Simulation summary

AuAg2Bi2 (Cmce) was studied in DFT-PBEsol, where its average DOS within approximately ±0.2 eV of the Fermi level equals 0.400 states/eV per atom.
Within SCAN, trigonal W$_4$S$_3$Se$_5$ (P3m1, #156) (biaxially strained by +2% in the (0001) plane) is found to have a calculated direct band gap of 1.010 eV.
Within DFT-PBEsol, a 2D sheet of HfZrS$_4$ (+1.6% uniaxial strain along the shortest lattice vector) is found to have an in-plane transverse strain of -0.306 %.
Al5PAs4 (I-4m2) (on the lattice of Ga5PAs4) was studied in DFT-PBE, where its calculated energy gap equals 1.49 eV.
Within DFT-PBE, trigonal Ni$_2$CuSn (P3m1, #156) is found to have a unit-cell parameter a of 4.240 Å, a lattice constant c of 10.40 Å, a D$_{calc}$ of 9.220 g/cm^3, a mean nearest-neighbor separation of 2.566 Å, a d$_{min}$(Sn–first shell) of 2.549 Å and a maximum first-shell Sn–neighbour separation r$_{max}$ of 3.077 Å.
Within DFT-PBEsol, monoclinic PbGe$_2$Si$_3$N$_8$ (Pm, #6) is found to have a Hill shear modulus of 72.40 GPa and a VRH Young's modulus of 185.4 GPa.
B2 CaPd was studied in DFT-PBE, where its average DOS within approximately ±0.2 eV of the Fermi level equals 0.390 states/eV per atom, its Hill shear modulus equals 20.77 GPa, its VRH Young's modulus equals 55.38 GPa, its elastic constant C$_{11}$ equals 74.72 GPa, its elastic constant C$_{12}$ equals 45.47 GPa and its elastic constant C$_{44}$ equals 26.28 GPa.
tetragonal Pd$_5$CaSe (P4/mmm, #123) was studied in DFT-PBEsol, where its D$_{calc}$ equals 9.312 g/cm^3, its mean nearest-neighbor separation equals 2.608 Å, its unit-cell parameter a equals 4.049 Å, its lattice constant c equals 7.084 Å and its mean distance between the calcium site and the 12 closest atoms equals 2.881 Å.